DFT results

Calculations on Cr on Nb's site next to a vacancy of Nb in Nb in Im-3m (in the lowest form on its migration path) with RPBE yield a local moment on the solute of 0.0 μB and a change in the total moment from the defect of 0.0 μB. Calculations on a Co–vacancy defect pair (Co$_{\mathrm{Ta}}$–v$_{\mathrm{Ta}}$) in theta-TaN (lowest-energy state along the hop path) with RPBE (remark: not checked against measurements) yield a local moment on the solute of 1.7 μB and a change in the total moment from the defect of 2.4 μB. Calculations on a pair made of a vanadium atom occupying a Ti lattice site and a missing Ti atom in rock salt TiN (lowest-energy state along the hop path) with DFT-r2SCAN (remark: not checked against measurements) yield a local moment on the solute of 1.5 μB and a change in the total moment from the defect of 1.4 μB. With DFT-PBEsol, we obtain for a Mn–vacancy defect pair (Mn$_{\mathrm{Ni}}$–v$_{\mathrm{Ni}}$) in Ni in Fm$\bar{3}$m (lowest-energy state along the hop path) a local moment on the solute of 3.0 μB and a change in the total moment from the defect of 2.1 μB.